Computed values

| Formula | Case | Theory | Remark | Result |
|---|---|---|---|---|
| bare W(110) | reaction HfI4 → HfI3* + I* at a full inhibitor layer of butanethiol (bound by BuSH → C4H9* + S* + ½ H2; 2.7 per nm²), 1.48 nm² cell | r2SCAN+rVV10 | not checked against measurements; from a constrained structure, not a true saddle; the inhibitors move aside, over an unknown barrier; the top may be a constrained point on the way into the layer | transition-state energy (relative to the separated reactants) -0.24 eV; shift of the transition-state energy by the inhibitor (inhibited less uninhibited surface, each at its best site) 4.96 eV |
| clean (110) facet of Mo | reaction Ru(tmm)(CO)3 → Ru(tmm)(CO)2* + CO* (Ru(tmm)(CO)3 = tricarbonyl(trimethylenemethane)ruthenium), cell footprint 1.12 nm² | r2SCAN+rVV10 | this method missed its lab check on barriers; a lower path may exist | transition-state energy (relative to the separated reactants) -5.35 eV |
| amorphous SiO2 with 4.1 OH per nm² | reaction O-H* + Hf(NMe2)4 → O-Hf(NMe2)3* + HNMe2 (Hf(NMe2)4 = tetrakis(dimethylamido)hafnium) at a full inhibitor layer of 2,2,6,6-tetramethyl-3,5-heptanedione (enol) (bound by Hthd + OH* → C11H19O2* + H2O; 1.4 per nm²), 1.45 nm² cell | r2SCAN+rVV10 | not checked against measurements; from a constrained structure, not a true saddle; one patch of a glass that a learned potential made; the reference layer relaxed to a lower form; the slab has a lower form | transition-state energy (relative to the separated reactants) 0.34 eV; activation barrier (from the adsorbed state) 1.23 eV |
| amorphous Si3N4, surface groups: 4.3 NH2/nm² + 4.3 NH/nm² | reaction N-H* + Ru(EtCp)2 → N-Ru(EtCp)* + EtCpH (Ru(EtCp)2 = bis(ethylcyclopentadienyl)ruthenium) at a full inhibitor layer of benzoic acid (bound by PhCOOH + NH2* → C7H5O2* + NH3; 4.3 per nm²), cell footprint 1.16 nm² | HSE06-D3(BJ)//r2SCAN+rVV10 | not checked against measurements; from a constrained structure, not a true saddle; its edge-sharing tetrahedra may be unusually reactive; one patch of a glass that a learned potential made; the slab has a lower form | transition-state energy (relative to the separated reactants) 9.60 eV; activation barrier (from the adsorbed state) 10.35 eV; shift of the transition-state energy by the inhibitor (inhibited less uninhibited surface, each at its best site) 7.92 eV |
| bare C54-TiSi2(001) | reaction HfCl4 → HfCl3* + Cl* at a full inhibitor layer of ethanol (bound by EtOH → C2H5O* + H*; 5.1 per nm²), less one molecule per cell,, 1.57 nm² cell | optB88-vdW//r2SCAN+rVV10 | not checked against measurements; from a constrained structure, not a true saddle; the inhibitors move aside, over an unknown barrier; the slab has a lower form | transition-state energy (relative to the separated reactants) -0.97 eV; shift of the transition-state energy by the inhibitor (inhibited less uninhibited surface, each at its best site) 2.24 eV |
| a-HfO2 with a surface OH coverage of 6.7 per nm² | reaction O-[C3H9Si]* + HfCp(NMe2)3 → O-Hf(C5H5)(NMe2)2* + [C3H9Si]NMe2 (HfCp(NMe2)3 = (cyclopentadienyl)tris(dimethylamido)hafnium) at a full inhibitor layer of (dimethylamino)trimethylsilane (bound by SiMe3(NMe2) + H* → SiC3H9* + C2H7N; 2.5 per nm²), cell footprint 1.19 nm² | HSE06-D3(BJ)//r2SCAN+rVV10 | not checked against measurements; a higher saddle may lie on the way; from a constrained structure, not a true saddle; one patch of a glass that a learned potential made; the true top may be higher | transition-state energy (relative to the separated reactants) 1.70 eV; activation barrier (from the adsorbed state) 2.65 eV |
| bare Ru(0001) | reaction C4H9S* + NH3 → BuSH + NH2* at a full inhibitor layer of butanethiol (bound by BuSH → C4H9S* + ½ H2; 5.7 per nm²), 1.57 nm² cell | rev-vdW-DF2//r2SCAN+rVV10 | r2SCAN+rVV10 missed its lab check on layers' densities and losses; a higher saddle may lie on the way | transition-state energy (relative to the separated reactants) 1.32 eV |
| a-Ta2O5 with a surface OH coverage of 4.7 per nm² | reaction O-H* + Ru(EtCp)2 → O-Ru(EtCp)* + EtCpH (Ru(EtCp)2 = bis(ethylcyclopentadienyl)ruthenium) at a full inhibitor layer of ethanol (bound by EtOH + OH* → C2H5O* + H2O; 4.7 per nm²), less one molecule per cell,, cell footprint 1.27 nm² | rev-vdW-DF2//r2SCAN+rVV10 | not checked against measurements; from a constrained structure, not a true saddle; one patch of a glass that a learned potential made; the slab has a lower form | transition-state energy (relative to the separated reactants) 1.02 eV; activation barrier (from the adsorbed state) 1.73 eV; shift of the transition-state energy by the inhibitor (inhibited less uninhibited surface, each at its best site) 0.75 eV |
| bare Cu(111) | reaction Ru(dmbd)(CO)3 → Ru(dmbd)(CO)2* + CO* (Ru(dmbd)(CO)3 = tricarbonyl(2,3-dimethylbutadiene)ruthenium) at a full inhibitor layer of pyridine (bound by pyridine → C5H4N* + ½ H2; 4.7 per nm²), less one molecule per cell,, 1.48 nm² cell | r2SCAN+rVV10 | not checked against measurements; an unconfirmed saddle | transition-state energy (relative to the separated reactants) 1.09 eV; activation barrier (from the adsorbed state) 2.01 eV |
| a-Zn2SiO4 | reaction Si-O + H2O → Si-OH + H-O of one molecule with one Si-O bond, mean value for 3 representative bonds | r2SCAN+rVV10 | barely checked against measurements; a learned potential made the glass; probably about 0.2 eV too low, to judge by coupled cluster on molecules; the search is unsure in glasses with a metal; at some sites the attacked bond doesn't fully break; at some sites it includes a lasting rearrangement of the glass | transition-state energy (relative to the free gas and the empty glass) 1.19 eV |
| clean TiN (100) facet | reaction [C4H9S]* + Ru(EtCp)2 → EtCp* + [C4H9S]Ru(EtCp) (Ru(EtCp)2 = bis(ethylcyclopentadienyl)ruthenium) at a full inhibitor layer of butanethiol (bound by BuSH → C4H9S* + ½ H2; 5.6 per nm²), less one molecule per cell,, cell footprint 1.78 nm² | optB88-vdW//r2SCAN+rVV10 | not checked against measurements; from a constrained structure, not a true saddle; the reference layer relaxed to a lower form | transition-state energy (relative to the separated reactants) 4.01 eV; activation barrier (from the adsorbed state) 4.85 eV |
| a-TiO2 with a surface OH coverage of 4.1 per nm² | reaction [C5H13O2Si]* + Ru(tmm)(CO)3 → [C5H13O2Si]Ru(tmm)(CO)2* + CO (Ru(tmm)(CO)3 = tricarbonyl(trimethylenemethane)ruthenium) at a full inhibitor layer of trimethoxy(propyl)silane (bound by Si(nPr)(OMe)3 + H* → SiC5H13O2* + CH4O; 2.0 per nm²), less one molecule per cell,, cell footprint 1.46 nm² | optB88-vdW//r2SCAN+rVV10 | not checked against measurements; one patch of a glass that a learned potential made | transition-state energy (relative to the separated reactants) 1.09 eV; activation barrier (from the adsorbed state) 2.12 eV; reaction energy (from the separated reactants to the adsorbed products) 0.63 eV; reaction energy (from the separated reactants to the separated products) 0.83 eV |